DFT results

crystal, symmetry, case, theory, O adsorption energy at a metal or metalloid cation site [eV]
FeVSi2O6, Pbca, "(010) surface, on: cation", r2SCAN+U, -0.42